{"compound": "monoclinic Cs3RbHFBr2", "space_group": "Pm", "method": "EV93", "remark": "doubtful", "directionally averaged hole effective mass (harmonic mean) [m_0]": 2.854}